Al3 In1 Sb4 (P-43m, no. 215) | DFT-HSE06 (remark: doubtful: it includes the strain energy of another functional's geometry) | enthalpy of mixing ΔH_mix from the F-43m end members InSb and AlSb: 6.207 meV atom⁻¹